{"compound": "La6Rh2Ir", "space_group": "P21/c", "method": "DFT (r2SCAN)", "field gradient Vzz (Ir) [×10²¹ V/m²]": -9.57, "field gradient's asymmetry (Ir)": 0.96, "quadrupole coupling size (Ir) [MHz]": 189, "highest NQR line (Ir) [MHz]": 108}
{"compound": "Hg1 Se2 Zr1", "space_group": "R3̄m", "method": "r²SCAN+rVV10", "field gradient Vzz (Hg) [×10²¹ V/m²]": -0.14, "field gradient's asymmetry (Hg)": 0.00, "quadrupole coupling size (Hg) [MHz]": 1.31, "highest NQR line (Hg) [MHz]": 0.653}
{"compound": "Al3 Au1 La2 Pt4", "space_group": "P4̄m2", "method": "DFT (r2SCAN)", "field gradient Vzz (Au) [×10²¹ V/m²]": 0.05, "field gradient's asymmetry (Au)": 0.00}
{"compound": "Ge10 Ir4 Tb5", "space_group": "P4/mbm", "method": "DFT (r2SCAN)", "field gradient Vzz (Ir) [×10²¹ V/m²]": -8.84, "field gradient's asymmetry (Ir)": 0.92, "quadrupole coupling size (Ir) [MHz]": 174, "highest NQR line (Ir) [MHz]": 98.8}
{"compound": "Mn1 Pt2 Zn2", "space_group": "Cmmm", "method": "DFT (r2SCAN)", "field gradient Vzz (Pt) [×10²¹ V/m²]": -18.0, "field gradient's asymmetry (Pt)": 0.60}
{"compound": "Hf1 Pd2 Pt1", "space_group": "I4/mmm", "method": "DFT (r2SCAN)", "field gradient Vzz (Hf) [×10²¹ V/m²]": -2.50, "quadrupole coupling size (Hf) [MHz]": 204, "highest NQR line (Hf) [MHz]": 43.6}
{"compound": "Ag1 Pt1 Te4", "space_group": "C2/m", "method": "r²SCAN+rVV10", "field gradient Vzz (Pt) [×10²¹ V/m²]": 4.77, "field gradient's asymmetry (Pt)": 0.08}
{"compound": "Ag1 Hg2 N1 O5", "space_group": "Pnma", "method": "r²SCAN+rVV10", "field gradient Vzz (N) [×10²¹ V/m²]": -0.74, "field gradient's asymmetry (N)": 0.29, "quadrupole coupling size (N) [MHz]": 0.366, "highest NQR line (N) [MHz]": 0.301}
{"compound": "Pt1 Y3", "space_group": "Cmcm", "method": "DFT (r2SCAN)", "field gradient Vzz (Pt) [×10²¹ V/m²]": 35.4, "field gradient's asymmetry (Pt)": 0.13}
{"compound": "Ga1 La4 Rh1", "space_group": "C2/c", "method": "DFT (r2SCAN)", "field gradient Vzz (Rh) [×10²¹ V/m²]": 16.5, "field gradient's asymmetry (Rh)": 0.10, "field gradient Vzz (Ga) [×10²¹ V/m²]": 4.85, "field gradient's asymmetry (Ga)": 0.43, "quadrupole coupling size (Ga) [MHz]": 20.1, "highest NQR line (Ga) [MHz]": 10.3}
{"compound": "Au2 Nb1 Pd1", "space_group": "P4/mmm", "method": "DFT (r2SCAN)", "field gradient Vzz (Au) [×10²¹ V/m²]": -11.3, "field gradient's asymmetry (Au)": 0.00, "quadrupole coupling size (Au) [MHz]": 149, "highest NQR line (Au) [MHz]": 74.4}
{"compound": "Al3 Ca3 Pt1", "space_group": "C2/m", "method": "DFT (r2SCAN)", "field gradient Vzz (Pt) [×10²¹ V/m²]": -15.0, "field gradient's asymmetry (Pt)": 0.20}
{"compound": "Co2 Ga3 Ir1 Zr3", "space_group": "P6̄2m", "method": "DFT (r2SCAN)", "field gradient Vzz (Ir) [×10²¹ V/m²]": 31.0, "field gradient's asymmetry (Ir)": 0.00, "quadrupole coupling size (Ir) [MHz]": 612, "highest NQR line (Ir) [MHz]": 306}
{"compound": "Au1 Ca1 Si2 Zn1", "space_group": "I4̄m2", "method": "DFT (r2SCAN)", "field gradient Vzz (Si) [×10²¹ V/m²]": -0.71, "field gradient's asymmetry (Si)": 0.19}
{"compound": "In2 Ir1 Zr1", "space_group": "Cmcm", "method": "DFT (r2SCAN)", "field gradient Vzz (Ir) [×10²¹ V/m²]": 18.4, "field gradient's asymmetry (Ir)": 0.15}
{"compound": "As1 Au1 O4 Pb1", "space_group": "P2/c", "method": "DFT (r2SCAN)", "field gradient Vzz (Au) [×10²¹ V/m²]": -29.4, "field gradient's asymmetry (Au)": 0.93, "quadrupole coupling size (Au) [MHz]": 389, "highest NQR line (Au) [MHz]": 221}
{"compound": "C1 Ir1 Mg1 Ni2", "space_group": "P4/mmm", "method": "DFT (r2SCAN)", "field gradient Vzz (Ir) [×10²¹ V/m²]": -23.0, "field gradient's asymmetry (Ir)": 0.00, "quadrupole coupling size (Ir) [MHz]": 453, "highest NQR line (Ir) [MHz]": 226}
{"compound": "Cu1 Pt2 Y1", "space_group": "P4/mmm", "method": "DFT (r2SCAN)", "field gradient Vzz (Pt) [×10²¹ V/m²]": 20.7, "field gradient's asymmetry (Pt)": 0.62}
{"compound": "Nb1 Pt1 Rh2", "space_group": "P4/mmm", "method": "DFT (r2SCAN)", "field gradient Vzz (Pt) [×10²¹ V/m²]": -4.89, "field gradient's asymmetry (Pt)": 0.00}
{"compound": "TaRuPt2", "space_group": "I4/mmm", "method": "DFT (r2SCAN)", "field gradient Vzz (Pt) [×10²¹ V/m²]": -5.44, "field gradient's asymmetry (Pt)": 0.00}
{"compound": "In1 Pt2 Zr1", "space_group": "Pmmn", "method": "DFT (r2SCAN)", "field gradient Vzz (Pt) [×10²¹ V/m²]": 4.29, "field gradient's asymmetry (Pt)": 0.18}
{"compound": "Cs2Rb3OsO6", "space_group": "C2/m", "method": "DFT (r2SCAN)", "field gradient Vzz (Os) [×10²¹ V/m²]": 20.0, "field gradient's asymmetry (Os)": 0.11}
{"compound": "Au1 Cl2 K1", "space_group": "R3̄m", "method": "r²SCAN+rVV10", "field gradient Vzz (Au) [×10²¹ V/m²]": -38.4, "field gradient's asymmetry (Au)": 0.00}
{"compound": "Cr1 Cs2 Np2 S6", "space_group": "C2/m", "method": "r²SCAN+rVV10", "field gradient Vzz (Cr) [×10²¹ V/m²]": -0.90, "field gradient's asymmetry (Cr)": 0.42}